DFT results

Q: What does r²SCAN molecular dynamics give for the recoil ejection of F from the surface of initially bare amorphous HfO2, then modified (O replaced by 2 F: 0.8 per nm²) (kick along the outward normal to the F atom, which has 2 F-Hf bonds to the surface and lies 0.57 Å below the highest atom, 1.19 nm² cell at 0 K, one trajectory after a recoil of 9.467 eV) (remark: the fragment may still share charge with the slab where its flight was stopped; a learned potential made the glass)?
A: The force pulling the F back (at 50.77 fs) is 0.73 eV/Å and the force pulling the F back (at 60.87 fs) is 0.52 eV/Å.

Q: What does LC-ωPBE-D3(BJ)/SMD//B3LYP-D4 give for hydrolytic cleavage of the silicon–oxygen bond of the SiO₂ model compound Si(OSiH₃)(OH)₂-OSiH₃ by H2O in an aqueous medium (no additional explicit H2O molecules, 1 mol/L etchant, associative route) (remark: this method missed its lab check)?
A: The Gibbs energy of the reactant complex relative to the separated reactants (25 °C) is 8.7 kJ/mol, the Gibbs energy of the first transition state relative to the separated reactants (Si-O forms, 25 °C) is 107.6 kJ/mol, the Gibbs energy of the intermediate relative to the separated reactants (adduct, 25 °C) is 97.8 kJ/mol, the Gibbs energy of the second transition state relative to the separated reactants (Si-O breaks and H transfer, 25 °C) is 143.8 kJ/mol and the Gibbs energy of the product complex relative to the separated reactants (25 °C) is 34.2 kJ/mol.

Q: What does optB88-vdW//rev-vdW-DF2 give for the reaction Ni(tmeda)Cl2* → Ni(tmeda)Cl* + Cl* on Ni/Si-terminated NiSi(111) precovered with 2.6 N(CH3)2 per nm² (1.54 nm² cell, tmeda: tetramethylethylenediamine) (remark: the same calculation in rev-vdW-DF2 missed its lab check on clean surfaces' barriers; an adsorbed state may be short-lived; the barrier may be too high, as the path starts above the reactants' lowest state)?
A: The activation barrier from the adsorbed reactant is 0.57 eV.

Q: What does DD-RSH-CAM give for an Ir atom occupying an Al lattice site in ordered Sc₀.₁₂₅Al₀.₈₇₅N [Cm, no. 8] (chemically ordered alloy, 2a site, 4 N neighbors, mean bond length 1.91 Å) (remark: spin-orbit coupling matters here, and is left out; less sure for a partly filled d or f shell)?
A: The transition level above valence band (+2/+1) is 1.94 eV, the transition level below conduction band (+2/+1) is 4.06 eV, the transition level above valence band (+1/0) is 2.88 eV, the transition level below conduction band (+1/0) is 3.12 eV, the transition level above valence band (0/-1) is 3.46 eV and the transition level below conduction band (0/-1) is 2.54 eV.